DFT results

Formula & Space group & Functional & Remark & Average electron effective mass [m₀] \\
\hline
tetragonal NbCsO3 & No. 99 & r2SCAN meta-GGA & doubtful & 0.54 \\